Computed values

Within r²SCAN, the neutral point defect V_Pd in LaPd3S4 in Pm-3n (32-atom supercell, referenced to the pure elements) is found to have a formation energy of 0.81 eV.

Within GGA-PBEsol, the neutral point defect Pd_Si (next to 4 Co, 4 Pd and 1 Pt) in Co2PtPdSi2 in P4mm (24-atom supercell, referenced to the pure elements) is found to have a formation energy of 3.37 eV.

The neutral point defect V_Pt (12-fold site) in YPt3P in I4mm (25-atom supercell, referenced to the pure elements) was studied in PET-OMAD-S (machine-learned potential), where its formation energy equals 1.52 eV.

The neutral point defect Ge_Te (site 3 of 4) in SnGe3Te4 in Pm (32-atom supercell, referenced to the pure elements) was studied in DFT-LDA (remark: doubtful: it includes the strain energy of another functional's geometry), where its formation energy equals 1.72 eV.

The neutral point defect Cu_i in CaRuO4 in I4_1 (24-atom supercell, referenced to the pure elements) was studied in MACE-MPA-0 (machine-learned potential), where its formation energy equals 0.35 eV.

Within DFT-LDA, the neutral point defect Si_Ge in Ti3Ni3Ge2Si in P-62m (27-atom supercell, referenced to the pure elements) (remark: doubtful: it includes the strain energy of another functional's geometry) is found to have a formation energy of -0.32 eV.

The neutral point defect V_N (site 3 of 3) in Ti8N4O in P-4m2 (26-atom supercell, referenced to the pure elements) was studied in r²SCAN, where its formation energy equals 4.15 eV.

The neutral point defect V_In in BaAg2InSe4 in I-42m (32-atom supercell, referenced to the pure elements) was studied in PET-OMAD-S (machine-learned potential), where its formation energy equals 3.47 eV.

The neutral point defect V_In in Ti5InGa2 in I4/mcm (32-atom supercell, referenced to the pure elements) was studied in optPBE-vdW (remark: doubtful: it includes the strain energy of another functional's geometry), where its formation energy equals 1.86 eV.

Within PET-OMAD-S (machine-learned potential), a neutral Te-on-Mo antisite (site 2 of 3) in TaMo3Se7Te in P3m1 (36-atom cell, from the pure elements) (remark: doubtful: it includes the strain energy of another functional's geometry) is found to have a formation energy of 4.26 eV.

Within HSE, the neutral point defect Y_Zn in YScZnIn in F-43m (32-atom supercell, referenced to the pure elements) (remark: doubtful: it includes the strain energy of another functional's geometry) is found to have a formation energy of 1.48 eV.

Within HSE, the neutral point defect V_Ba in BaIrRhP2 in I-4m2 (25-atom supercell, referenced to the pure elements) (remark: doubtful: it includes the strain energy of another functional's geometry) is found to have a formation energy of 2.25 eV.

Within HSE, the neutral point defect Rh_i in La6RhSn2 in P31m (27-atom supercell, referenced to the pure elements) (remark: doubtful: it includes the strain energy of another functional's geometry) is found to have a formation energy of -2.04 eV.

A neutral Te-on-Cd antisite in Mg2CdZnTe4 in R3m (32-atom cell, from the pure elements) was studied in GGA-PBEsol, where its formation energy equals 2.29 eV.

The neutral point defect He_i in ZnIn2GeO6 in R3 (40-atom supercell, referenced to the pure elements) was studied in GGA-PBEsol, where its formation energy equals 1.27 eV.

The neutral point defect V_Cd (next to 2 S and 2 Se) in Cd2Zn4S3Se3 in Pmm2 (24-atom supercell, referenced to the pure elements) was studied in MACE-MPA-0+D3(BJ) (machine-learned potential), where its formation energy equals 2.92 eV.